compound, space group, case, functional, n at 1550 nm (for ħω < direct E_g), double refraction at 1550 nm (if that is longer than the direct-gap wavelength)
GeLi2Te2, No. 31, "gap: HSE06, wavelength: 1550, thickness: 500", "r2SCAN+rVV10 with independent particles and HSE06's gap, at 1550 nm", 4.12, 1.241
K3NaAu2As2, P21/m, "gap: HSE06, wavelength: 1550, thickness: 500", "r2SCAN+rVV10 with independent particles and HSE06's gap, at 1550 nm", 2.91, 0.869